crystal & space group & method & result \\
\hline
EuTa$_2$WS$_6$ & Amm2, #38 & DFT (r2SCAN) & volume per atom 21.0 Å³ per atom \\
Ta$_9$W & R-3m, #166 & DFT (r2SCAN) & B$_0$ 212 GPa \\
GaSe$_2$ & P2$_1$/c, #14 & r²SCAN+rVV10 & shear elastic modulus 16 GPa; elastic modulus (E) 38 GPa \\
Si$_4$B$_{30}$As$_4$P & P-1, #2 & hybrid DFT (HSE06) & calculated minimum vertical gap between the valence and conduction bands 3.53 eV \\